Simulation summary

## monoclinic Ge5Si3C6 (Cm, No. 8)
GFN1-xTB (tight binding) results
mean density of states in a window of roughly ±0.4 eV centred on EF: 0.110 states/eV per atom

## CuGeO3, neutral V_Cu center in a sheet, 30-atom supercell, elemental reference states
GAM results
remark: not the ground state; doubtful: it includes the strain energy of another functional's geometry
E_form: 2.4 eV